Calculated properties

YSc2In2N5 (100) (C2/m), 4.7 Å film | GGA-PBEsol | work function: 5.00 eV
ordered Ga0.5Al0.5As (P1), neutral As monovacancy (site 4 of 4), 32-atom cell | r²SCAN | mean outward shift of the defect site's first shell of neighbours: -0.255 Å | largest shift of a host atom: 0.434 Å